Computed values

At the r²SCAN level, Tl-1212 TlSr$_2$CaCu$_2$O$_7$ (100) shows a surface formation energy of 1.04 J/m^2.

According to r2SCAN+rVV10, monoclinic Sr$_2$(O$_2$)F$_2$ (C2/m) has a ρ$_{calc}$ of 4.38 g/cm³ and a cohesive energy (E$_{coh}$) of 5.11 eV per atom.

At the HSE level, CuSc5S8 (F-43m) shows a formation energy per atom of -1.93 eV per atom.

At the r2SCAN+rVV10 level, rhombohedral BaPb$_2$As$_2$ (0001) (R-3m) shows a valence band maximum below the vacuum level of 3.67 eV.

According to r²SCAN, hexagonal Lu$_3$Th (P6$_3$/mmc) has a formation energy per atom of 0.05 eV per atom.

According to r2SCAN+rVV10, trigonal SrCd$_2$Cl$_6$ (P-31m) has a ρ$_{calc}$ of 3.59 g/cm³, an energy above the convex hull of competing phases of 26 meV atom⁻¹ and a cohesive energy (E$_{coh}$) of 3.29 eV per atom.

At the r²SCAN level, L12 Ni$_3$Cu (110) shows a work function φ of 4.54 eV.

At the r²SCAN level, the (110) surface of MgCuAs (F-43m) (remark: perhaps lowered by a distortion) shows a surface formation energy of 0.89 J/m^2.

At the HSE level, MgIn2S4 (Fd-3m) shows a calculated direct gap E$_g$^dir of 2.75 eV and a calculated electronic band gap E$_g$ with SOC included of 2.73 eV.

According to r²SCAN, La2Al7 (P-3m1) has a mean atomic volume of 21.2 Å3/atom.

At the HSE level, orthorhombic BaLu$_2$O$_4$ (Pnma) shows a calculated E$_{gap}$ of 4.69 eV.

At the r²SCAN level, orthorhombic HfCuSi (210) (Pnma) shows a work function φ of 4.33 eV.

At the r²SCAN level, cubic Sr$_3$Ni$_4$Zn$_4$ (I-43m) shows a mean atomic volume of 19.4 Å3/atom.

At the r²SCAN level, the (201) surface of BaO3 (P-421m) shows a surface formation energy of 0.81 J/m^2.

At the r²SCAN level, chalcopyrite MgSnAs$_2$ shows a formation energy per atom of -0.41 eV per atom.

According to r2SCAN+rVV10, trigonal AsTe$_5$ (P-3m1) (no spin) has a ρ$_{calc}$ of 6.65 g/cm³, a cohesive energy (E$_{coh}$) of 2.50 eV per atom and a Fermi-level density of states of 0.535 per eV per atom.